Simulation summary

| Compound | Space group | Case | Method | Result | observed |
|---|---|---|---|---|---|
| YGe2Si | Cmcm | - | r2SCAN+rVV10 | E_f -0.46 eV atom⁻¹ | - |
| TaMoN2 | P-6m2 | - | G0W0@r2SCAN | hot-electron lifetime at 2 eV (G0W0) 3.3 fs; G0W0 electron inelastic scattering length at 2 eV 0.9 nm; G0W0 electron inelastic scattering length at 5 eV 0.8 nm; G0W0 quasiparticle lifetime of holes 2 eV below the Fermi level 11.4 fs; hole IMFP at 2 eV (G0W0) 4.0 nm | - |
| Ti2GeO6 | Pbcn | (0 1 0) facet | r2SCAN meta-GGA | specific surface energy 1.15 J/m2 | - |
| alpha-germanium telluride | R3m | start: r²SCAN, carriers: holes | G0W0@r2SCAN, with spin-orbit coupling where it matters, averaged at 300 K, over all directions | ⟨m_h*⟩ (G₀W₀) 0.20 m0 | hole mass = 0.3 m_e (2e+20 carriers per cm³, density-of-states) |
| WC-type chromium monocarbide | - | - | phonons alone in r2SCAN, at 300 K | electron mean free path λ at 300 K (r2SCAN, with any SOC correction) 12.1 nm; intrinsic (phonon-limited) resistivity ρ at 300 K 13.01 micro-ohm cm | - |
| YBeSi | P63/mmc | - | r2SCAN meta-GGA | incompressibility 98 GPa | - |
| SrCu2O3 | Cmmm | - | r2SCAN+U | min ω_opt(Γ) 122 1/cm | - |
| KSc2Te3 | P-3m1 | - | r2SCAN+rVV10 | incompressibility 43 GPa | - |